According to AK13, H₈Ni₃P₂O₁₂ [P2₁/c] (remark: doubtful) has a hole effective mass (harmonic mean over directions) of 6.355 m0.
According to HSE06+D3, Mo₃Se₄Te₂ [P3m1] has a cell volume per atom of 22 Å3/atom.